Compound & Space group & System & Theory & Remark & Result \\
\hline
gas-phase ion-pair formation e⁻ + MeSH → SMe⁺ (rearranged) + H⁻ + e⁻ & - & parent molecule: methanethiol & ωB97M-V//ωB97X-D3(BJ) & not checked against measurements & E$_{th}$ (thermochemical, 0 K) 10.76 eV \\
fluorinated α-Al2O3(1-102), with 8.2 terminal F and 8.2 bridging F per nm² & - & band of the Al-F stretch of F bonded to Al (the higher in wavenumber of 2 such; one mode per cell), 1.2 nm² cell & r²SCAN+rVV10 & such values missed their lab check in r2SCAN+rVV10 & harmonic frequency 948 cm^-1 \\
V_Ge near the interface of HfO$_2$ over SiO$_2$ on Si$_{0.75}$Ge$_{0.25}$(001) biaxially strained to Si & - & 4.5 Å into the Si0.75Ge0.25 from interface 4, the lower (001) face of Si0.75Ge0.25 against SiO2, at a site bonded to 1 Ge + 3 Si, Fermi level at the VBM of Si0.75Ge0.25, against Ge & HISS & one site in one model; a nearby site is lower; a lower state of another sort isn't counted; not converged with the cell's size; not checked against measurements & defect formation energy in charge state +1 3.99 eV; defect formation energy in charge state -1 5.02 eV; defect formation energy in charge state -2 5.93 eV \\
amorphous In-Ga-Zn-O (In:Ga:Zn = 10:1:1) & - & Zn atom (bonded to 5 O; to 4 O without the defect; 2.48 Å from the defect) at interstitial H (charge +1; as a hydroxyl; nearest metals Zn at 2.5 Å, In at 2.8 Å, In at 2.9 Å, In at 3.0 Å and In at 3.0 Å) & LAK on r²SCAN geometries & such values missed their lab check; a learned potential made the glass; the structure isn't a minimum in HSE06; includes a lasting rearrangement of the glass; the sign means little, as η is near 1 & C_Q(⁶⁷Zn) 17.5 MHz \\
H/Si$_{0.5}$Ge$_{0.5}$(100)-(2×1) at a coverage of one H on each dimer atom & - & etch step (*Ge)(*Si)(*SiH)GeH + HF(g) → (*Si)(*SiH)GeHF + *GeH (HF breaking the Ge-Ge back bond), at the Ge that starts bonded to H at 1.54, Si at 2.40, Si at 2.46 and Ge at 2.44 Å, whose 2.44 Å bond breaks, 1.22 nm² cell & rev-vdW-DF2//r²SCAN+rVV10 & r2SCAN+rVV10 missed its lab check on barriers; one random arrangement of the alloy & energy barrier from the adsorbed reactants to the transition state 1.64 eV; transition-state energy relative to the separated reactants 1.44 eV; reverse barrier 0.95 eV \\
Zn$_2$SnO$_4$ (P$_{4122}$):Ga_Zn 12.5%, 3.1×10²¹ cm⁻³ & - & periodic array of neutral dopants, site beside 6 O, at the undoped r2SCAN lattice, site symmetry 2, no spin-orbit coupling & LAK on r²SCAN geometries & the same calculation in HSE06 missed its lab check; another form is close in energy, and other methods may prefer it & optical effective mass along the c axis (undoped host, rigid bands, same electron concentration) 0.566 mₑ; optical effective mass for E ⊥ c (pure host, rigid bands, equal electron count) 0.579 mₑ \\
GeAsSe & Pnna & Mn$_{i}$, in the growth that favours it most, with chemical potentials relative to the elements of -1.49 eV for Mn & r²SCAN+rVV10 with HSE06 band edges & a lower state may be missing; not checked against measurements & defect formation energy at the valence band maximum (q = +2) -0.55 eV; defect formation energy at the valence band maximum (q = +1) 0.97 eV; defect formation energy at the valence band maximum (q = 0) 2.51 eV; defect formation energy at the valence band maximum (q = -1) 4.51 eV; defect formation energy at the valence band maximum (q = -2) 6.59 eV; defect formation energy at the valence band maximum (q = -3) 8.70 eV \\
Re & P63/mmc & in shear on (0001) along [1-100], other stresses relaxed & r²SCAN & this method missed its lab check; in r2SCAN the structure is unstable, or nearly so, even before it's strained; earlier instabilities weren't tested & τ$_{ideal}$ (true shear stress, first peak) 10.5 GPa; theoretical strength as a fraction of the shear modulus (τ$_{th}$/μ) 0.063 \\
interstitial Ti in porous organosilicate glass (SiCOH) (methyl:Si ratio 2:3) & - & Fermi level at mid-gap & DD-PBE0 on r²SCAN geometries & not checked against measurements; the glass is a bond-switching model; a higher charge may be more stable & q of the most stable charge state 2 e \\
Ti(OiPr)4 adsorbed on fluorinated bixbyite In2O3(111), with 3.4 bridging F per nm² & - & coverage 0.56 per nm², intact & ωB97M-V//r²SCAN+rVV10 & not checked against measurements; a bond of the surface opens & E$_{ad}$ (negative values indicate attraction to the surface) -2.97 eV \\
reaction Pt(MeCp)(CH3)3* + H* → Pt(MeCp)(CH3)2* + CH4* on Pt(111) & - & - & r²SCAN+rVV10//rev-vdW-DF2 & this method puts whole depositions too far uphill; an adsorbate's ring lies on the surface, and has nearly left its metal & reaction energy for separately adsorbed reactants and products -2.12 eV \\
reactant complex of the gas-phase abstraction Ti(CH3)2Cp2 + NH2 → Ti(CH2)(CH3)Cp2 + NH3 & - & doublet & ωB97M-V//ωB97X-D3(BJ) & not checked against measurements & relative enthalpy ΔH at 298 K (isolated reactants taken as zero) -7.9 kJ/mol \\
grain-boundary diffusion of Si in the bcc W Σ13 (510)[001] symmetric tilt boundary & - & - & RPBE & the same calculation in r2SCAN missed its lab check & Si–V pair migration energy along [1$\bar{5}$0] (W sites) 4.33 eV; activation energy for migration of the Si interstitial or interstitialcy along [001] 3.35 eV \\
additional N atom in a-Ta$_{50}$C$_{25}$N$_{25}$ & - & mean over cells, no tunneling & RPBE + harmonic transition-state theory on rescaled r²SCAN geometries and vibrations & not checked against measurements; a most stable site has a host atom moved to another place, and a lower one may have been missed; a cell of the glass isn't fully settled; the settled glass's own saddles weren't calculated, which makes the barrier unsure; leaves out a cell with no converged saddle; exchange with the host's own atoms wasn't searched, and may be easier; for H in metallic glasses such barriers are mostly above the measured ones; a learned potential made the glass; may be off by several orders of magnitude & lg(D/(m²·s⁻¹)) at 25 °C -58.1; lg(D/(m²·s⁻¹)) at 100 °C -47.8; lg(D/(m²·s⁻¹)) at 400 °C -29.4 \\
Si(100)-(2×1) with coadsorbed OH and H (one pair per dimer, all OH along one edge of the dimer row) & - & band of the O-H stretch of OH bonded to Hf and Si (one mode per cell) at the reacting site before the step O-H* + O-HfCl3* → (O)2HfCl2* + HCl (earlier: HfCl4 binds at O-H and loses Cl as HCl), 1.2 nm² cell & PBEsol & not checked against measurements & I$_{IR}$ per cell (E ⊥ surface) 38 km/mol \\
YAl3N4 & Cm & Rh on Al's site, an ordered alloy, on the 2a site with 4 N neighbours at a mean 1.95 Å, in the growth that favours it most, with chemical potentials relative to the elements of -0.1 eV for Rh and -2.23 eV for Al & r²SCAN with HSE06 band edges & the host itself is unstable; the chemical potentials are unsure; not checked against measurements & ΔH$_f$ (E$_F$ = E$_{VBM}$ + E$_g$/2) 3.28 eV \\
anatase TiO$_2$(001) fluorinated with 4.7 terminal F nm⁻², plus 3.1 HF nm⁻² adsorbed & - & removal of one surface atom as TiF4(g), 1.28 nm² cell & HSE06//r²SCAN+rVV10 & not checked against measurements; a rebuilt layer, which a real surface needn't reach; an upper bound & lowest removal energy found among the sites, with any ligands supplied by the surface 2.49 eV \\
w-aluminum nitride & - & H$_{i}$–Ti$_{Al}$, charge -2, spin 1, about Cs symmetry, nucleus: Al with 4 N at 1.85 to 1.90 Å, 3.13 Å from the atom with the most spin & HSE06 & the isotropic part lacks core polarization & a$_{iso}$(²⁷Al) 7.40 MHz; axial part b of the aluminum-27 hyperfine interaction (A∥ = A$_{iso}$ + 2b) 0.37 MHz \\
cyclo-CCCHCHCH adsorbed on the Co/Si-terminated CoSi$_2$(110) surface & - & - & rev-vdW-DF2 & the surface itself rearranges & smallest bond length between C of the adsorbate and Si of the surface 1.87 Å; smallest bond length between C of the adsorbate and Co of the surface 2.09 Å; longest C-C bond length in the adsorbate 1.45 Å; d(C–H) in the adsorbate 1.09 Å \\
beta-Ga2O3 & C2/m & Ca on Ga's site next to Sn on Ga's site, charge +1, spin 1/2, on the Ga site with 6 O at a mean 2.00 Å and the Ga site with 6 O at a mean 2.00 Å, about C1 symmetry & PBEsol on HSE06 geometries & - & total calcium spin population 0.00 electrons; total gallium spin population -0.01 electrons; total oxygen spin population 1.01 electrons; total tin spin population 0.00 electrons \\
non-crystalline In-Ga oxide of metal composition In:Ga = 2:1 & - & O atom (bonded to 3 In and 1 Ga; 2.58 Å from the defect) at an O vacancy holding two H (charge +2; as one H on metal and a hydroxyl; the missing O was bonded to 2 In and 1 Ga; nearest metals Ga at 1.9 Å, In at 2.2 Å, In at 2.2 Å, In at 3.4 Å and In at 3.7 Å) & LAK on r²SCAN geometries & such values missed their lab check; a learned potential made the glass & electric quadrupole coupling constant C_Q of the O-17 nucleus -2.14 MHz \\
4H-SiC(0001), with one H on each top Si atom & - & etch step (*C)3Si• + ClF3(g) → (*C)3SiF + ClF2(g) (the dangling bond taking F from ClF3), 0.98 nm² cell & rev-vdW-DF2//r²SCAN+rVV10 & r2SCAN+rVV10 missed its lab check on barriers; a state is metallic, and so sensitive to the k-mesh; a structure isn't fully relaxed; no saddle was found; on the hexagonally stacked one of this polytype's two terraces; semilocal DFT tends to lower or remove radicals' barriers & effective activation energy E$_a$,eff (largest rise from any state to any subsequent state, desorption included) 0.41 eV \\
amorphous SiO$_2$ surface with an OH density of 4.1 nm⁻² & - & reaction O-H* + O-Fe(C5H5)* → (O)2Fe* + CpH (later ligand exchange; following O-H* + FeCp2 → O-Fe(C5H5)* + CpH; the grafted Fe is bonded to one O and one OH of the surface), 1.45 nm² cell & r²SCAN+rVV10 & a structure isn't fully relaxed; one patch of a glass that a learned potential made & Bader charge of the reacting O atom at the transition state -1.42 e; Bader charge of the reacting H atom at the transition state 0.26 e; Bader charge of the reacting Fe atom at the transition state 1.16 e \\
polar Pca2₁ Hf$_{0.5}$Zr$_{0.5}$O$_2$ containing Be on 3.12% of cation sites together with compensating O-site vacancies on 1.56% of O sites & - & (111) film at +2% biaxial strain, one quasi-random Zr16Hf15BeO63 cell, uniform polarization reversal through the tetragonal structure & LDA & not checked against measurements & polarisation switching barrier 30.0 meV per formula unit; energy difference between the reversed and initial states at fixed dopant positions 24.2 meV per formula unit; spontaneous polarization P$_s$ (half the switched charge along c) 42.2 μC cm⁻² \\
non-crystalline In-Zn oxide of metal composition In:Zn = 2:1 & - & Zn atom (bonded to 5 O; 2.53 Å from the defect) at interstitial H (charge -1; as a hydroxyl; nearest metals In at 2.2 Å, In at 2.5 Å, Zn at 2.5 Å, In at 2.9 Å and Zn at 3.2 Å) & LAK on r²SCAN geometries & such values missed their lab check; a learned potential made the glass; it may ionize in a larger cell; metals trap two of the electrons, and in HSE06 such forms are almost never as stable as charge +1 & C_Q(⁶⁷Zn) -17.3 MHz \\
acetic acid adsorbed on bare rutile GeO2(110) & - & coverage 0.93 per nm², reacted: split into C2H3O2 (on Ge) and H (on O), 1 O-H bond opened & r²SCAN+rVV10 & depends on the slab's thickness; other products may be lower & reactive adsorption energy from the gas (negative if exothermic) -2.71 eV \\
oxygen vacancy in amorphous indium–gallium–zinc oxide (In:Ga:Zn atomic ratio 1:1:2) & - & 162-atom sample no. 8, Fermi level at the conduction band minimum, against ½O2 & HSE06 (relaxed in HSE06) & a learned potential made the glass; not checked against measurements; corrected for the glass's own relaxation & defect formation energy at the lowest-energy site, q = +2 2.42 eV \\
a-HfO$_2$/a-InGa$_3$Zn$_2$O$_8$ stack & - & In atom (bonded to 4 O at 2.06 to 2.49 Å and 1 N at 2.17 Å; bonded to the added N; 6.0 Å into the amorphous InGa3Zn2O8 from the other interface) at an O vacancy with added N (charge 0; spin moment 1 μB; 6.4 Å into the amorphous InGa3Zn2O8 from the interface) in a stack & HSE06 ΔSCF & atoms' shifts narrowly missed their lab check; one small model of the interface; the mean of any spin-split line & In 3d BE shift (reference: mean peak position inside the amorphous InGa$_3$Zn$_2$O$_8$, defect absent) 0.07 eV \\
sphalerite zinc telluride & - & Nb$_{Zn}$, with the pure elements as reservoirs & r²SCAN+rVV10 with HSE06 band edges & not checked against measurements & ΔH$_f$ (E$_F$ = E$_{VBM}$ + E$_g$/2) 2.20 eV; favoured charge state with the Fermi energy at the middle of the band gap 1 e \\
bare TiN(100) & - & surface Ti atom (bonded to 5 N, and to Cl of the adsorbate; 0.1 Å below the adsorbate-free surface's top heavy atom; one of 5 alike) beside the adsorbed product of the step SiCl3* → SiCl2* + Cl* (earlier: Si2Cl6 dissociates at its bond to SiCl3; SiCl3 = trichlorosilyl), coverage 0.86 per nm² & r²SCAN on r²SCAN+rVV10 geometries & the program warned about the relaxation's electronic state; the product may have lower forms & net Bader charge of the titanium atom in the ground state 1.85 e; q$_{Bader}$(Ti) with the core hole (hole charge included) 1.48 e; range of initial-state Ti 2p3/2 core-level shifts among like atoms (max − min) 0.42 eV \\
Si dangling bond back-bonded to three C atoms near the SiO$_2$/4H-SiC(11$\bar{2}$0) interface & - & 0.8 Å into the 4H-SiC from interface 1, total charge 0, reaction: Si-H + H2O → Si-OH + H2 & RPBE + transition-state theory with a kT/h prefactor & one path at one site in one model; more than one step, with one saddle converged; the reactants have a lower arrangement; not checked against measurements & log₁₀ of the forward reaction rate (s⁻¹) including zero-point energy at 125 °C -4.1; log₁₀ of the forward reaction rate (s⁻¹) including zero-point energy at 400 °C 3.1 \\
the reaction SiCl2CH3* → SiClCH3* + Cl* on Si-terminated HfSi(210) (axes b < c < a) & - & - & r²SCAN+rVV10//rev-vdW-DF2 & the same calculation in rev-vdW-DF2 missed its lab check & energy barrier for the surface reaction from the adsorbed initial state 0.13 eV \\